Calculated properties

WC gives B12C2LiNa (Pm) (remark: doubtful: it includes the strain energy of another functional's geometry) an energy of mixing from LiB6C and NaB6C in the Amm2 structure of 0.373 meV/atom.